First-principles data

HISS gives the O-site F dopant in a-InGaZnO₄ (O site originally coordinated by three In at 2.05, 2.06 and 2.12 Å, Fermi level at the CBM, relative to ½F₂ and ½O₂) (remark: a learned potential made the glass; not checked against measurements; one site in one model; includes a lasting rearrangement of the glass) an E_f (q = -1) of 1.54 eV. rev-vdW-DF2 gives CH3CH2C(O)CHCHCHC adsorbed on Ru(0001) (remark: this method missed its lab check) an energy of formation from CH₄(g), H₂O(g) and H₂(g) of 5.08 eV. optB88-vdW//rev-vdW-DF2 gives hfac adsorbed on Ir(211) (hfac: hexafluoroacetylacetonate) (remark: the same calculation in rev-vdW-DF2 missed its lab check) a formation energy referenced to gas-phase H₂O, CH₄, HF and H₂ of 7.41 eV. optB88-vdW//rev-vdW-DF2 predicts that NH2N adsorbed on Mo(110) (remark: the same calculation in rev-vdW-DF2 missed its lab check) has a formation energy with NH₃(g) and H₂(g) as reference states of -0.35 eV. HISS predicts that interstitial F in amorphous In-Ga-Zn oxide (In:Ga:Zn = 5:1:3) (at a site where it rests at charge -1 as a fluoride ion, with F bonded to In at 2.16 Å, In at 2.16 Å, In at 2.40 Å, Fermi level at the conduction band minimum, against ½F2) (remark: a learned potential made the glass; not checked against measurements; one site in one model; includes a lasting rearrangement of the glass) has an E_f (q = -1) of -3.31 eV. r2SCAN+rVV10//rev-vdW-DF2 gives adsorbed CCHCHCC on Rh(211) (remark: the same calculation in rev-vdW-DF2 missed its lab check; the slab's lower magnetic state isn't used) a formation energy with CH₄(g) and H₂(g) as reference states of 5.40 eV. r2SCAN+rVV10//rev-vdW-DF2 gives SiICH₃ on Si-terminated tetragonal MoSi₂(112) (remark: the same calculation in rev-vdW-DF2 missed its lab check) a formation energy referenced to gas-phase CH₄, SiH₄, HI and H₂ of -1.50 eV. DFT (r2SCAN) predicts that an O vacancy near the interface of amorphous HfO2 on amorphous InGa3Zn2O8 (5.0 Å into the amorphous InGa3Zn2O8 from interface 1, at a site bonded to 2 Ga + 1 Zn, Fermi level at the VBM of amorphous InGa3Zn2O8, against O2 molecules) (remark: one site in one model; includes a wider rearrangement of the stack; a lower structure may be missing; not checked against measurements) has an E_f (q = +2) of -1.32 eV. optB88-vdW//rev-vdW-DF2 gives Mo(HCl)NCl adsorbed on Mo/N-terminated β-Mo2N(001) (remark: the same calculation in rev-vdW-DF2 missed its lab check) an E_form using solid Mo and HCl, NH₃ and H₂ gases as references of -1.73 eV.